Computed values

Task: estimate the BEEF-vdW on rev-vdW-DF2 geometries result for an ordered monolayer of the alkene C13H27N (Ge-H* + R-CH=CH2 → Ge-CH2CH2R*, R = 11-aminoundecyl) on H-passivated Ge(100)-2×1 surface with H–Ge–Ge–H dimers (3.13 molecules per nm², 1 per cell) (remark: not checked against measurements).
Answer: energy of reaction per attached molecule starting from the unfunctionalised substrate and the gas (negative if downhill) -1.92 eV

Q: What does harmonic transition-state theory on r2SCAN+rVV10//rev-vdW-DF2 give for the reaction Ru(CH2CHCHCH2)(PhEt)* → Ru(CH2CHCHCH2)* + PhEt* on Ru(10-15) precovered with 5.9 CO per nm² (1.69 nm² cell, PhEt: ethylbenzene) (remark: the same calculation in rev-vdW-DF2 missed its lab check on clean surfaces' barriers; an adsorbed state may be short-lived; the saddle is mainly another motion than the bond's breaking; may be too fast, as any rise to the separated fragments isn't counted)?
A: The log10(k$_{1}$/s⁻¹), forward step, T = 200 °C is 11.4, the log10(k$_{1}$/s⁻¹), forward step, T = 300 °C is 11.5 and the log10(k$_{1}$/s⁻¹), forward step, T = 400 °C is 11.5.

Q: What does CCSD(T) with measured sublimation enthalpies give for the reaction WBr5(g) + 5 Zn(C2H5)2(g) → W(s) + 5 Zn(C2H5)Br(g) + 5 C2H4(g) + 5/2 H2(g)?
A: The ΔH(298 K) of reaction is -1.76 eV.

Task: estimate the ωB97M-V with measured sublimation enthalpies result for the overall reaction PtF$_{6}$(g) + 3 N$_{2}$H$_{4}$(g) → Pt(s) + 3 NHNH(g) + 6 HF(g) (remark: this method missed its lab check).
Answer: ΔH(298 K) of reaction -7.74 eV

Task: estimate the r2SCAN+rVV10 result for a near-interface V_O–H complex for a-Al$_{2}$O$_{3}$ on SnO(001) (2.7 Å into the SnO from interface 1) (remark: one site in one model; the passivant doesn't stay bonded at the defect; its depth differs with its charge; this method missed its lab check).
Answer: O–H interatomic distance, q = +3 0.981 Å, harmonic O-H stretching-mode wavenumber (q = +3) 3413 cm^-1, anharmonic O-H stretch wavenumber, charge state +3 3136 cm^-1, harmonic O–D stretching frequency, charge state +3 2484 cm^-1 and anharmonic O-D stretching frequency, charge state +3 2339 cm^-1

Q: What does RPBE give for a 5-atom Nb cluster on bare TaC(100) (lowest form found, unreacted with the surface) (remark: the same calculation in r2SCAN+rVV10 missed its lab check)?
A: The binding energy per atom relative to isolated adatoms (positive = bound) is 1.45 eV, the energy to remove one atom from the cluster as an isolated adatom is 1.19 eV, the excess energy per atom relative to the bulk metal is 0.98 eV, the per-atom atomization energy of the supported cluster, to free atoms and the bare surface is 5.41 eV and the E$_{frag}$ (3 + 2 atoms, fragments adsorbed) is 2.06 eV.

Task: estimate the TASK result for C on O's site with added H near the interface of amorphous Al2O3 on amorphous InGaZnO4 (1.2 Å into the amorphous InGaZnO4 from interface 1) (remark: one site in one model; shallow levels aren't counted; the passivant doesn't stay bonded at the defect; includes a wider rearrangement of the stack; its depth differs with its charge).
Answer: stable charge state at the VBM of amorphous InGaZnO$_{4}$ 7 e and stable charge state at the CBM of amorphous InGaZnO$_{4}$ -1 e

Q: What does RPBE ΔSCF on r2SCAN+rVV10 geometries give for an F atom (bonded to Si of the surface; one of 2 alike) of reacted SF4 (split into F2S (on Ni) and 2 × F (on Si)) on bare Pnma-NiSi(010) (shortest cell edge along b) (coverage 0.89 per nm²) (remark: not checked against measurements; the thin slab distorts; the surface is metastable, as it has a lower form; other products may be lower)?
A: The ΔE$_{B}$(F 1s) + Φ(adsorbate-free surface), relative to the average over 4 F bonded to S in gaseous SF$_{4}$ is -4.22 eV.

Task: estimate the PBEsol ΔSCF on r2SCAN+rVV10 geometries result for a Si atom (in C5H16NSi2; bonded to N and 3 C) of reacted SiMe3(NHSiMe3) (split into C5H16NSi2 (on Al and N) and CH3 (on Al)) on clean AlN(10-10) (coverage 0.59 per nm²) (remark: its lab check passed, but had no case like this; other products may be lower).
Answer: E$_{B}$(Si 2p3/2) (adsorbate-free surface E$_{vac}$ = 0, calibrated to one experimental line) 106.11 eV

Task: estimate the LDA on PBEsol geometries result for W randomly substituted for Cu in cubic copper (Cu) in #225 (2.9 per 100 lattice sites).
Answer: N(E$_{F}$) 0.35 states/(eV atom)

Task: estimate the r2SCAN result for tetragonal (P42/nmc) HfO2 with Lu on 6.25% of the cation sites and compensating vacancies on 1.56% of the O sites (clamped to the polar phase's (001) plane at +2% biaxial strain, in its own lowest orientation, one quasi-random Hf30Lu2O63 cell) (remark: the same calculation in r2SCAN+rVV10 missed its lab check; the tetragonal cell is distorted, and is tetragonal only on average).
Answer: tr(ε^S)/3 (static, relative) 26.4, out-of-plane static dielectric constant (constant strain, c axis in plane) 27.4, lowest eigenvalue of the clamped static dielectric tensor 17.0, intermediate principal static dielectric constant at constant strain 27.0 and largest principal static dielectric constant at fixed strain 35.4

Q: What does HSE06-D3//r2SCAN+rVV10 give for OH adsorbed on 4H-SiC(000-1), with one H on each top C atom (coverage 1.02 per nm², intact) (remark: not checked against measurements; a bond of the surface opens)?
A: The E$_{ad}$ (negative values indicate attraction to the surface) is -1.28 eV.

Q: What does optB88-vdW//rev-vdW-DF2 give for the reaction CH3CH(CH3)OH* → CH3CH(CH3)O* + H* on Mo(110) precovered with 2.3 (Cp) per nm² (1.75 nm² cell) (remark: the same calculation in rev-vdW-DF2 missed its lab check on clean surfaces' barriers; any barrier to entering the layer is left out)?
A: The E$_{a}$,app (from the gas-phase reactant) is -0.65 eV.

Task: estimate the optB88-vdW on rev-vdW-DF2 geometries result for an ordered monolayer of the amine C4H11N (R-NH2 → RNH2*, R = butyl) on bare Ti(0001) (5.39 molecules per nm², 2 per cell) (remark: this kind of calculation missed its lab check; r2SCAN+rVV10's magnetism here may be an artefact; such changes were mostly too negative; noisy by about 0.05 eV; without spin, though the layer may be magnetic; its size may be too small, as electrons may leak into the layer).
Answer: overlayer-induced change in work function ΔW -2.87 eV

Task: estimate the ωB97M-V/C-PCM//B3LYP-D4 result for the cleavage of the Si–N bond in the cluster model Si(OSiH$_{3}$)$_{3}$–NHSiH$_{3}$ of silicon oxynitride by HF$_{2}$⁻ and NH$_{4}$⁺ in water (3 further explicit waters, etchant at 1 mol/L, its parts already together, associative path) (remark: this method missed its lab check; ωB97M-V's Si-N barriers are far below those from measured etch rates).
Answer: Gibbs free energy barrier at 25 °C (largest rise from the reactants or any preceding minimum) 61.3 kJ/mol and log10 k (Eyring, per bond, k in s⁻¹, 25 °C, 1 M preassociated etchant) 2.0

Task: estimate the HSE06 result for a Se$_{\mathrm{O}}$ center in m-zirconia (on the O site with 3 Zr neighbours at a mean 2.09 Å, net spin 1 μB at charge +1 and 0 μB at charge 0) (remark: it has rearranged away from the named sites; one charge is never the lowest (negative U); the host also self-traps holes; such values missed their lab check).
Answer: 0 K emission peak width (FWHM) for capture of a VBM hole by the 0 charge state 0.46 eV

Task: estimate the ωB97X-D3(BJ) result for the transition state of the gas-phase protolysis Ti(CH3)2Cp2 + HCOOH → Ti(HCOO)(CH3)Cp2 + CH4 (singlet path).
Answer: r(Ti–C) for the bond being broken 2.28 Å, Mayer bond order (MBO) of the Ti–C bond being broken 0.73, r(H–O) for the bond being broken 1.34 Å, Mayer bond order (MBO) of the H–O bond being broken 0.34, bond-forming Ti···O distance 3.27 Å and Mayer bond order of the forming Ti-O bond 0.07

Q: What does optB88-vdW//rev-vdW-DF2 give for the reaction HfCpCl2* → HfCl2* + (Cp)* on Hf/N-terminated HfN(100) (remark: this method puts whole depositions too far uphill)?
A: The reaction energy at infinite separation of the adsorbed species is 0.25 eV.

Q: What does PBEsol on HSE06 geometries give for As on N's site next to Mn on Ga's site in wurtzite GaN in P63mc (charge +2, spin 1, about C3v symmetry, nucleus: N with 1 Mn at 1.81 Å and 3 Ga at 2.01 to 2.03 Å, 1.81 Å from the atom with the most spin, mean of 3 alike)?
A: The ¹⁴N Fermi contact hyperfine constant is -1.85 MHz, the nitrogen-14 anisotropic hyperfine parameter (A∥ − a)/2 is -1.15 MHz, the C$_{Q}$(¹⁴N) is 0.26 MHz and the atomic spin population (Voronoi partitioning) is 0.004 electrons.

Task: estimate the rev-vdW-DF2 result for an ordered monolayer of the amine C4H11N (R-NH2 → RNH2*, R = butyl) on bare rutile GeO$_{2}$(110) (4.2 molecules per nm², 3 per cell) (remark: not checked against measurements; sensitive to the slab's thickness; not every molecule is bonded to the surface).
Answer: energy of reaction per attached molecule starting from the unfunctionalised substrate and the gas (negative if downhill) -1.67 eV and monolayer formation energy per unit area from the uncoated surface and the gas (negative if favourable) -7.0 eV/nm²

Q: What does optB86b-vdW on r2SCAN geometries give for a Li$_{\mathrm{Al}}$ center in hexagonal AlTi$_{2}$N in #194 (remark: not checked against measurements)?
A: The dissolution energy of Li with elemental bulk Li and Al as reference states is 1.56 eV.

Q: What does rev-vdW-DF2 give for SiCl4 adsorbed on Si-terminated IrSi(011) (axes b < a < c) precovered with 3.8 PF3 per nm² (1.57 nm² cell)?
A: The maximum Cl–Si bond distance in the adsorbate is 2.04 Å.

Task: estimate the ωB97M-V/SMD//B3LYP-D4 result for breaking of the Si–N bond in the SiCN model compound Si(CH$_{3}$)(OH)$_{2}$-NHSiH$_{3}$ by HF combined with H$_{3}$PO$_{4}$ under aqueous conditions (3 further explicit waters, etchant at 1 mol/L, its parts already together, associative path) (remark: this method missed its lab check; ωB97M-V's Si-N barriers are far below those from measured etch rates).
Answer: in vacuo electronic energy contribution to the free energy of activation at 25 °C -70.4 kJ/mol, continuum solvation contribution to ΔG‡ at 25 °C 33.7 kJ/mol, ZPE contribution to ΔG‡ at 25 °C 10.8 kJ/mol, thermal enthalpy contribution to the Gibbs free energy of activation at 25 °C -3.5 kJ/mol and −TΔS contribution to ΔG‡ at 25 °C 64.6 kJ/mol

Q: What does r2SCAN+rVV10//rev-vdW-DF2 give for the reaction ZrSi2(s) + SiCl4(g) → 3 Si(s) + ZrCl4(g) (remark: this method missed its lab check, putting depositions too far uphill)?
A: The electronic contribution to the reaction energy is -0.61 eV, the reaction free energy at 200 °C with each gas at 1 bar is -0.74 eV, the reaction free energy at 300 °C with each gas at 1 bar is -0.77 eV and the reaction free energy at 400 °C with each gas at 1 bar is -0.80 eV.